First-principles data

| Crystal | Space group | System | Functional | Remark | Result |
|---|---|---|---|---|---|
| Ru(chd)(CO) adsorbed on Al-terminated RuAl(100) | - | chd: 1,3-cyclohexadiene | rev-vdW-DF2 | - | Bader net charge Q_ads -2.02 e; work-function difference between the surface with and without the adsorbate, one adsorbate per 1.07 nm² 0.17 eV; maximum harmonic vibrational wavenumber of the adsorbate 3093 1/cm |
| reaction Ru(tmm)* → Ru(CH2C(CH)CH2)* + H* on Ru(10-15) | - | tmm: trimethylenemethane | optB88-vdW//rev-vdW-DF2 | the same calculation in rev-vdW-DF2 missed its lab check | forward barrier Ea,fwd, referenced to the adsorbed reactant 0.75 eV |
| dissociation of adsorbed CH₃I into CH₃* and I* on Si-terminated t-MoSi₂(112) (tetragonal) | - | - | harmonic transition-state theory on RPBE//rev-vdW-DF2 | - | log10 of the forward rate constant in s⁻¹ at 200 °C 6.2; log10 of the forward rate constant in s⁻¹ at 300 °C 7.2; log10 of the forward rate constant in s⁻¹ at 400 °C 7.9; log₁₀(k_−1/s⁻¹), reverse step, per site with θ = 1 for each reacting adsorbate, T = 300 °C -10.5; reactive sticking coefficient at 300 °C (log10) -7.8 |
| reaction C2* → 2 C* on Al/Sc-terminated Al3Sc(111) precovered with 13.8 Al per nm² | - | 1.16 nm² cell | rev-vdW-DF2 | - | r‡(C–C), breaking bond 2.10 Å; modulus of the imaginary harmonic frequency of the transition structure on a rigid slab 244 1/cm; net Bader charge of the adsorbate at the transition state -4.65 e; ΔE_ZPE‡ for the forward reaction -0.04 eV |
| Ni(CO) on Ni/Si-terminated NiSi(111) with 13.0 preadsorbed Si atoms per nm² | - | 1.16 nm² cell | r²SCAN+rVV10//rev-vdW-DF2 | the same calculation in rev-vdW-DF2 missed its lab check on clean surfaces | reaction energy to form it from solid nickel and gaseous CH₄, H₂O and H₂ 1.37 eV; change in adsorbate binding energy from the clean surface (positive = weakened, negative = strengthened) 0.85 eV |
| otherwise unpassivated GaN(112̄0) surface | - | reaction H2(g) + Cl* → H* + HCl(g) (exchange with a surface group; the molecule's H atom bonds to the surface group's Cl atom, and the rest of the molecule stays on the surface) at a surface Ga atom, a neighbouring N bears H, 1.14 nm² cell | RPBE//r²SCAN+rVV10 | not checked against measurements | adsorption energy before reaction (negative if bound) 0.08 eV; net reaction energy including product desorption, from separated reactants to separated products 0.89 eV; E(adsorbed products) − E(separated reactants), before desorption 0.75 eV; energy cost of desorbing the gaseous product from the surface 0.14 eV |
| H-covered Si(110) | - | reaction SnH4(g) + H* → SnH3* + H2(g) (exchange with a surface group; the molecule's Sn atom gives one of its own H atoms to the leaving group, and takes the surface's) at a surface Si atom, 1.25 nm² cell | r²SCAN+rVV10 | not checked against measurements | activation barrier relative to the adsorbed state 1.99 eV; ΔETS with reactants at infinite separation as reference 1.81 eV; reverse barrier from the adsorbed products 2.27 eV; energetic span of the reaction path, desorption included (largest rise from any state to a later one) 1.99 eV |
| a free-standing (0001) film of 2 cation layers cut from wurtzite (P63mc) AlN | - | bare, faces named by its polarization as cut | one-shot HSE06 on r²SCAN+rVV10 orbitals and geometries | not checked against measurements; the film left that phase as it relaxed, and what it became depends on the search | surface excess energy per unit area relative to the parent crystal, averaged over both sides 1.335 J/m^2; excess energy over wurtzite bulk (P63mc) 694.2 meV per cation |
| Ce-substituted Pbca Hf₀.₅Zr₀.₅O₂ (antipolar orthorhombic), Ce/(all cations) = 6.25% | - | clamped to the polar phase's (001) plane at +2% biaxial strain, in its own lowest orientation, one quasi-random Hf15Zr15Ce2O64 cell | r²SCAN | not checked against measurements | minimum pseudocubic lattice parameter 4.976 Å; pseudocubic lattice parameter bpc, with apc ≤ bpc ≤ cpc 5.180 Å; longest cell edge in the pseudocubic setting 5.392 Å |
| the reaction Rh(CH2CHCH2)(CH2CHCH)* → Rh(CH2CHCH2)* + CH2CHCH* on Rh(211) | - | - | RPBE//rev-vdW-DF2 | the saddle has no imaginary mode on a rigid slab | forward barrier Ea,fwd, referenced to the adsorbed reactant 0.12 eV |
| gas-phase dissociative ionization e⁻ + Hdmap → (CH3)2NCH2CHCH3⁺ (rearranged) + OH + 2 e⁻ | - | parent molecule: 1-dimethylamino-2-propanol | PBE0-D3(BJ)//ωB97X-D3(BJ) | - | thermodynamic threshold (T = 0 K) 8.82 eV |
| the gas-phase ion-pair formation e⁻ + Hf(MeCp)(NMe2) → Hf(NMe2)⁺ + MeCp⁻ + e⁻ | - | - | r²SCAN-D4//ωB97X-D3(BJ) | not checked against measurements; a ground state's spin is unsure | thermodynamic threshold (T = 0 K) 8.47 eV |
| O-loss channel forming SeO(OH)⁻ in DEA to gaseous SeO₂(OH) | - | - | PBE0-D3(BJ)//ωB97X-D3(BJ) | not checked against measurements | thermodynamic threshold (T = 0 K) 1.20 eV |
| amorphous SiO2 with 4.1 OH per nm² | - | MoCl5 adsorbed on a full inhibitor layer of ethanol (bound by EtOH + OH* → C2H5O* + H2O; 3.4 per nm²), less one molecule per cell,, 1.45 nm² cell | transition-state theory on optB88-vdW//r²SCAN+rVV10 | not checked against measurements; one patch of a glass that a learned potential made; the slab has a lower form; with estimated vibrations | Arrhenius parameter Ea of molecular desorption at 400 °C 1.10 eV; log10 of the molecular desorption rate constant in s⁻¹ at 250 °C 6.9; log10 of the molecular desorption rate constant in s⁻¹ at 400 °C 9.3; log10 of the molecular desorption rate constant in s⁻¹ at 550 °C 10.8 |
| wurtzite-type AlN with gadolinium substituted on 25% of the cation sites | - | stress-free, one quasi-random Al36Gd12N48 cell | r²SCAN+rVV10 | - | static dielectric constant in the c-plane, strain-clamped 10.22; ε33^S (static) 12.56 |
| an isolated pair of neutral He and Tc atoms | - | lowest electronic state found, classical scattering by the repulsive part of the potential, by centre-of-mass energy | scalar-relativistic r²SCAN | not checked against measurements | momentum-transfer cross section at 100 eV 1.56 Å²; momentum-transfer cross section at 300 eV 0.802 Å²; momentum-transfer cross section at 1000 eV 0.328 Å²; momentum-transfer cross section at 3000 eV 0.115 Å² |
| ZrP₂ | Pnma | r2SCAN structure, axes b < a < c | HSE | - | resistivity–mean free path product for transport along a, constant-λ approximation 39.3 ×10⁻¹⁶ Ω m²; ρ₀λ product along b (constant mean free path approximation) 54.4 ×10⁻¹⁶ Ω m²; c-axis ρ₀λ figure of merit in the constant-mean-free-path approximation 107 ×10⁻¹⁶ Ω m²; ρ·λ (constant-MFP model, with ρ taken as 3/Tr σ) 56.5 ×10⁻¹⁶ Ω m² |
| amorphous Ta₂O₅ surface with an OH density of 4.7 nm⁻² | - | reaction O-H* + MoCl5 → O-MoCl4* + HCl at a full inhibitor layer of acetylacetone (enol) (bound by Hacac + OH* → C5H7O2* + H2O; 3.1 per nm²), less one molecule per cell,, 1.27 nm² cell, gas at 10 Pa | transition-state theory on HSE06-D3(BJ)//r²SCAN+rVV10 | not checked against measurements; one patch of a glass that a learned potential made; the slab has a lower form; with estimated vibrations | log10 of the site-normalised net rate (s⁻¹) at 250 °C, parallel reactions not considered 4.1; log10 of the site-normalised net rate (s⁻¹) at 400 °C, parallel reactions not considered 4.1; log10 of the site-normalised net rate (s⁻¹) at 550 °C, parallel reactions not considered 4.0 |
| hydroxylated monoclinic ZrO₂(1̄11) slab carrying 4.5 bridging OH groups per square nanometer | - | band of the bend of OH bonded to two Zr (the 4th highest in wavenumber of 4 such; one mode per cell) at the reacting site after the step O-H* + MoO2Cl2 → O-MoO2Cl* + HCl, 1.3 nm² cell | rev-vdW-DF2 | such values missed their lab check in r2SCAN+rVV10; the product may have lower forms | harmonic vibrational frequency 583 1/cm |
| reduced-density amorphous InGaZnO₄ (ρ = 5.53 g cm⁻³) | - | O atom (bonded to 3 In and 1 Zn at 2.12 to 2.22 Å), defect-free, quenched sample 3 | HSE06 on r²SCAN geometries | such values missed their lab check; a learned potential made the glass | ¹⁷O quadrupole coupling constant (C_Q) -2.10 MHz |
| beta-Si₃N₄ | - | B_{Si}, net spin 1 μB at charge 0 and 0 μB at charge -1 | HSE | such energies were too low in their lab check | vertical luminescence energy for conduction-band electron capture, initial defect charge 0 4.00 eV; vertical hole photoionization energy of the defect in charge state 0 1.77 eV |
| rutile TiO₂ with 1 Ti replaced by Sn in a supercell of 8 formula units | - | (110) film at -2% biaxial strain, space group C2/m | DFT-LDA | not checked against measurements | strain energy referenced to the fully relaxed, stress-free cell 47.9 meV per formula unit; average in-plane stress (tensile positive) -12.8 GPa |
| neutral C atom interacting with a neutral Hg atom in vacuum | - | lowest electronic state found, head-on collision, by centre-of-mass energy | scalar-relativistic CCSD(T) | not checked against measurements | r_min at 1 eV 1.709 Å; r_min at 3 eV 1.569 Å; r_min at 10 eV 1.357 Å; r_min at 30 eV 1.130 Å; r_min at 100 eV 0.877 Å; r_min at 300 eV 0.667 Å |
| amorphous 1:3:2 indium-gallium-zinc oxide | - | Ga atom (bonded to 4 O; 3.67 Å from the defect) at an O vacancy (charge +2; the missing O was bonded to 3 Ga; nearest metals Ga at 2.3 Å, Ga at 2.6 Å, Ga at 2.8 Å, Ga at 2.8 Å and Zn at 2.9 Å) | r²SCAN | such values missed their lab check; a learned potential made the glass; the sign means little, as η is near 1 | ⁷¹Ga NMR quadrupolar coupling parameter C_Q 17.6 MHz; quadrupolar asymmetry 0.98 |